compound; space group; case; functional; remark; result
tetragonal SiS2; -; silicon vacancy (VSi), in the growth limit that most favours this defect; r2SCAN with HSE06 band edges; further charges may be stable; "formation energy with Fermi level at valence band top (charge +3) 0.76 eV; formation energy with Fermi level at valence band top (charge +2) 0.31 eV; formation energy with Fermi level at valence band top (charge +1) 1.32 eV; formation energy with Fermi level at valence band top (charge 0) 2.27 eV; formation energy with Fermi level at valence band top (charge -1) 4.89 eV; formation energy with Fermi level at valence band top (charge -2) 7.59 eV"
BaAuSn3; I4mm; neutral Au vacancy, Au-rich; r2SCAN meta-GGA; -; unrelaxed formation energy 1.31 eV
ZrV0.75Mn0.25P; Pnma, orthorhombic; random substitutional alloy; r2SCAN meta-GGA; -; formation energy -1.17 eV per atom
β-Si3N4; P63/m; Si on N's site next to Ti on Si's site; r2SCAN meta-GGA; some electrons of Si_N–Ti_Si(-3) may be the host's own; transition level above valence band (-2/-3) 4.74 eV
monoclinic Ga2O3; -; pair made of an interstitial lithium atom and gallium-site aluminum (Li_i–Al_Ga); PBE0; -; binding energy (positive if they attract) (Al_Ga(0) + Li_i(+1) → Al_Ga–Li_i(+1)) 0.00 eV
Y8C3N; R-3m; -; r2SCAN+rVV10; -; computed band gap 0.00 eV
orthorhombic TlGeS2; Pnma, orthorhombic; sulfur-site fluorine (FS), 4c site at fractional coordinates (0.01, 0.25, 0.92), growth optimized for forming this defect; r2SCAN+rVV10 with HSE06 band edges; -; formation energy with Fermi level in mid gap 0.57 eV
monoclinic V2CoSe4; C2/m, monoclinic; -; r2SCAN meta-GGA; -; net magnetic moment 0.00 μB per atom